First-principles data

DFT (r2SCAN) predicts that Y6Ag5Tl [Cmmm] has a net magnetic moment μ of 0.00 μ_B/atom.

r²SCAN+rVV10 gives K6MgO4 [P63mc] a net magnetic moment μ of 0.00 μ_B/atom.

DFT (r2SCAN) predicts that orthorhombic Zr<sub>2</sub>SiAs<sub>3</sub> [Pmn2<sub>1</sub>] has a net magnetic moment μ of 0.00 μ_B/atom.

r²SCAN+rVV10 predicts that orthorhombic Ba<sub>3</sub>GaAs<sub>3</sub> [Cmce] has a net magnetic moment μ of 0.00 μ_B/atom.